Calculations on La2FeAlO6 in I4/m, no. 87 (+3% (001) biaxial strain) with HISS (remark: not the ground state) yield a calculated bandgap of 4.41 eV.

Calculations on TaPd2 in Cmcm (-0.8% biaxial strain in the (001) plane) with HSE06 yield a calculated bandgap of 0.00 eV.

Calculations on TeSbI in P3m1, no. 156 with LDA yield a calculated bandgap of 0.74 eV. Experiment gives TeSbI (phase not stated) an optical gap of 1.28 eV (in the basal plane, light polarised E perpendicular to c).

With PBEsol, we obtain for Zn2SiO4 in I-42d (at 6 GPa) a calculated bandgap of 2.95 eV. As measured, Zn2SiO4 (willemite, R-3) at ambient pressure has a band gap of 5.4 eV.